- CdSbP in C2: the study of doping limits (r2SCAN+rVV10, against HSE06's band edges) n-type Fermi-level limit below E_C -0.39 eV, E_F − E_V at the p-type doping limit 0.01 eV
- tripotassium tetrathiovanadate (K3VS4) in Pnma, #62: the study of doping limits (r2SCAN+rVV10, against HSE06's band edges) n-type Fermi-level limit below E_C -0.59 eV
- Na8CaZnW2N8 in C2: the study of doping limits (r2SCAN, against HSE06's band edges) n-type Fermi-level limit below E_C 1.04 eV
- Cu1 H5 Sr2 in Ama2, #40: the study of doping limits (r2SCAN+rVV10, against HSE06's band edges) n-type Fermi-level limit below E_C 0.37 eV